DFT results

According to r²SCAN, sulfur trapped by the silicon vacancy in CoSi (P2_13) (remark: not checked against measurements; the small cell strains the interstitial, raising its energy) has a base-10 logarithm of the number of vacancies per host atom needed to bind half of the sulfur atoms at 100 °C of -100.9, a base-10 logarithm of the number of vacancies per host atom needed to bind half of the sulfur atoms at 400 °C of -56.0 and a base-10 logarithm of the number of vacancies per host atom needed to bind half of the sulfur atoms at 800 °C of -35.2.